Simulation summary

compound, case, theory, remark, E(host + gas) − E(host) − E(free gas) at the most stable site (median of 5 cells) [eV], "E_sol + ΔZPE (lowest-energy site, free-gas reference, negative if bound, median of 5 cells) [eV]"
"SiO2 (amorphous, densified)", one Kr atom, r2SCAN+rVV10, not checked against measurements; the glass is a bond-switching model, 0.23, 0.25